r²SCAN+rVV10//rev-vdW-DF2 predicts that the dissociation of adsorbed (CH3)2NNH2 to adsorbed N(CH3)2 and NH2 on the Mo(110) surface with (CH3)3CN preadsorbed at a coverage of 2.9 nm⁻² (periodic surface cell of 1.75 square nanometres) (remark: the same calculation in rev-vdW-DF2 missed its lab check on clean surfaces' barriers; any barrier to entering the layer is left out) has a TS energy vs. gas-phase reactant of -0.24 eV.

optB88-vdW//rev-vdW-DF2 gives the reaction H2* → 2 H* on Si-terminated PtSi(011) (axes b < a < c) precovered with 12.7 Pt per nm² (1.58 nm² cell) (remark: the same calculation in rev-vdW-DF2 missed its lab check on clean surfaces' barriers; the layer has a lower arrangement that the search missed; the surface itself rearranges; counts from the reactant's rearranged layer; the layer is metastable) a TS energy vs. gas-phase reactant of 0.01 eV.

r²SCAN+rVV10//rev-vdW-DF2 predicts that the reaction Al(CH3CH(CH2)CH3)3* → Al(CH3CH(CH2)CH3)2* + CH3CH(CH2)CH3* on Al-terminated RuAl(100) precovered with 1.9 tmm per nm² (1.61 nm² cell, tmm: trimethylenemethane) (remark: the same calculation in rev-vdW-DF2 missed its lab check on clean surfaces' barriers; any barrier to entering the layer is left out) has a TS energy vs. gas-phase reactant of -0.02 eV.

rev-vdW-DF2 predicts that the reaction Ir(C2H4)2(Cp)* → Ir(C2H4)(Cp)* + C2H4* on Ir(111) precovered with 7.4 O per nm² (1.61 nm² cell) (remark: this method missed its lab check on clean surfaces' barriers; the barrier may be far too high, as the path may not begin at the reactant's lowest pose; any barrier to entering the layer is left out; DFT didn't follow the whole path) has a TS energy vs. gas-phase reactant of -0.15 eV.

RPBE//rev-vdW-DF2 gives the reaction CoH(PF3)4* → CoH(PF3)3* + PF3* on Co/Si-terminated CoSi(100) precovered with 14.1 Si per nm² (1.56 nm² cell) a TS energy vs. gas-phase reactant of 2.15 eV.

rev-vdW-DF2 predicts that the reaction Ru(Me-amd)2(CO)2* → Ru(Me-amd)2(CO)* + CO* on Ru(10-15) precovered with 10.6 B per nm² (1.69 nm² cell, Me-amd: N,N'-dimethylacetamidinate) (remark: this method missed its lab check on clean surfaces' barriers; the barrier may be far too high, as the path may not begin at the reactant's lowest pose; the saddle has no imaginary mode on a rigid slab; the surface itself rearranges; the search may have missed a lower arrangement of the layer) has a TS energy vs. gas-phase reactant of -3.02 eV.

r²SCAN+rVV10//rev-vdW-DF2 gives the reaction Al(C2H5)3* → Al(C2H5)2* + C2H5* on Al-terminated γ-TiAl(110) precovered with 17.5 F per nm² (periodic surface cell of 1.37 square nanometres) (remark: the same calculation in rev-vdW-DF2 missed its lab check on clean surfaces' barriers; the layer has a lower arrangement that the search missed; the barrier may be too high, as the path starts above the reactants' lowest state; the surface itself rearranges; the search may have missed a lower arrangement of the layer; may include a further rebuilding of the surface; any barrier to entering the layer is left out; the slab's lower magnetic state isn't used) a TS energy vs. gas-phase reactant of -0.43 eV.

optB88-vdW//rev-vdW-DF2 gives Ni(CH2CHCH2)2* ⟶ Ni(CH2CHCH2)(CH2CHCH)* + H* on a 7.8 nm⁻² H-precovered, Si-terminated NiSi2(111) surface (periodic surface cell of 1.15 square nanometres) (remark: the same calculation in rev-vdW-DF2 missed its lab check on clean surfaces' barriers; the barrier may be too high, as the path starts above the reactants' lowest state; the layer rearranges into a higher form than its reference, and a lower one may exist) a TS energy vs. gas-phase reactant of 0.38 eV and a transition-state destabilization relative to the clean surface, both energies referenced to the gas (positive = less stable) of 1.98 eV.

rev-vdW-DF2 gives the elementary step Si3H8(ads) → SiH3SiH2SiH2(ads) + H(ads) on CsCl-structured RuSi(110) terminated by both Ru and Si, at PF3 precoverage of 3.1 nm⁻² (periodic surface cell of 0.97 square nanometres) (remark: this method missed its lab check on clean surfaces' barriers; the top lies below the separated reactants or products) a TS energy vs. gas-phase reactant of -2.30 eV and a transition-state destabilization relative to the clean surface, both energies referenced to the gas (positive = less stable) of 0.83 eV.

RPBE//rev-vdW-DF2 gives the reaction SiH3Cl* → SiH2Cl* + H* on Ni/Si-terminated NiSi(111) precovered with 7.8 Ni per nm² (1.16 nm² cell) (remark: the saddle is mainly another motion than the bond's breaking) a TS energy vs. gas-phase reactant of -0.54 eV.

rev-vdW-DF2 gives the reaction Sc(N(CH3)2)3* → Sc(N(CH3)2)2* + N(CH3)2* on Al/Sc-terminated Al3Sc(111) precovered with 15.3 Al per nm² (periodic surface cell of 2.03 square nanometres) (remark: this method missed its lab check on clean surfaces' barriers; the surface itself rearranges; only an estimate, as no saddle converged) a TS energy vs. gas-phase reactant of -3.56 eV and a transition-state destabilization relative to the clean surface, both energies referenced to the gas (positive = less stable) of -1.54 eV.

r²SCAN+rVV10//rev-vdW-DF2 gives SiHCl3(ads) → SiCl3(ads) + H(ads) on Si-terminated IrSi(011), axes b < a < c, at an F precoverage of 5.1 nm⁻² (periodic surface cell of 1.57 square nanometres) (remark: the same calculation in rev-vdW-DF2 missed its lab check on clean surfaces' barriers; any barrier to entering the layer is left out) a TS energy vs. gas-phase reactant of -0.24 eV.

rev-vdW-DF2 gives the reaction Rh(cod)(Cp)* → Rh(cyclo[CCH2CH2CHCHCH2CH2CH])(Cp)* + H* on Rh(211) precovered with 7.9 O per nm² (1.78 nm² cell, cod: 1,5-cyclooctadiene) (remark: this method missed its lab check on clean surfaces' barriers; the barrier may be too high, as the path starts above the reactants' lowest state; the layer rearranges into a higher form than its reference, and a lower one may exist) a TS energy vs. gas-phase reactant of -0.14 eV and a transition-state destabilization relative to the clean surface, both energies referenced to the gas (positive = less stable) of 2.69 eV.

RPBE//rev-vdW-DF2 predicts that the reaction TiCpCl3* → TiCl3* + (Cp)* on Al-terminated Al3Ti(110) precovered with 2.9 CH3CH(CH2)CH3 per nm² (periodic surface cell of 1.4 square nanometres) (remark: the barrier may be too high, as the path starts above the reactants' lowest state; the layer rearranges into a higher form than its reference, and a lower one may exist; the search may have missed a lower arrangement of the layer) has a TS energy vs. gas-phase reactant of 3.25 eV.

r²SCAN+rVV10//rev-vdW-DF2 predicts that the elementary step Nb(CH3)3Cl2* → Nb(CH3)3Cl* + Cl* on NbSi2(10-12) (Si termination) with N(CH3)2 pre-adsorbed at 3.3 per nm² (periodic surface cell of 1.53 square nanometres) (remark: the same calculation in rev-vdW-DF2 missed its lab check on clean surfaces' barriers; the surface itself rearranges; the search may have missed a lower arrangement of the layer) has a TS energy vs. gas-phase reactant of -0.64 eV and a transition-state destabilization relative to the clean surface, both energies referenced to the gas (positive = less stable) of 0.77 eV.

RPBE//rev-vdW-DF2 gives the reaction RhCl(CO)2* → Rh(CO)2* + Cl* on Si-terminated MnP-type RhSi(011) (axes b < a < c) precovered with 12.6 Si per nm² (periodic surface cell of 1.58 square nanometres) (remark: the saddle has no imaginary mode on a rigid slab; the search may have missed a lower arrangement of the layer; the saddle is mainly another motion than the bond's breaking) a TS energy vs. gas-phase reactant of -1.64 eV and a transition-state destabilization relative to the clean surface, both energies referenced to the gas (positive = less stable) of 0.30 eV.